compound & space group & method & lattice constant a [Å] & lattice constant c [Å] & density [g/cm³] & mean distance to the nearest neighbour [Å] \\
\hline
K2Mg2SbBi & P4mm & HSE06 & 4.854 & 8.367 & 3.853 & 3.180 \\